Calculated properties

According to LDA, a sheet of HfTiSe2Te2 [P2/m] (1 layer) has a vacuum work function of 5.2 eV.

According to BLYP, a (0001) surface slab of TaGe2 (film thickness ~9 Å) has a vacuum work function of 4.0 eV.

At the PBE level, a tetragonal YScPb(100) slab [I4/mmm, No. 139] (film thickness 9.0 Å) shows a vacuum work function of 3.5 eV.

At the LDA level, an orthorhombic TiTaGe2(010) slab [Amm2, No. 38] (film thickness 8.9 Å) shows a vacuum work function of 4.0 eV.

According to PBEsol, an orthorhombic PtNiGeSi(100) slab [Pmn21, No. 31] (film thickness 5.2 Å) has a vacuum work function of 4.6 eV.

At the PBE level, a monoclinic PdNiSi2(001) slab [P21/m, No. 11] (film thickness 17.5 Å) shows a vacuum work function of 4.7 eV.

At the optB88-vdW level, an isolated sheet of monoclinic Hf2ZrSe3Te3 [Cm, No. 8] (2-layer) shows a vacuum work function of 5.1 eV.

According to PBE, a Cl substitutional on S in a sheet of WS2 (-2% in-plane biaxial strain, 1 in 24 substituted) (remark: doubtful) has a vacuum work function of 4.0 eV.